Simulation summary

[r²SCAN+SOC] Cu1 Ir2 Sc3 in Cmmm, (100) face, t_film = 4.6 Å: density of states within about 0.2 eV of the Fermi level = 0.730 states/eV per atom
[r²SCAN+D3(BJ)-ATM] Cu1 Ru3 Ta2 Ti2 in R3m, (112̄0) face, t_film = 4.4 Å: density of states within about 0.2 eV of the Fermi level = 0.937 states/eV per atom
[GAM] plutonium monosilicide in Pnma, (001) face, t_film = 5.6 Å: density of states within about 0.2 eV of the Fermi level = 2.982 states/eV per atom, spin polarisation near the Fermi level = 86.07 %, largest spin moment on one atom = 5.699 μB
[r²SCAN] Pd1 Zn5 in P6̄2m: density of states within about 0.2 eV of the Fermi level = 0.245 states/eV per atom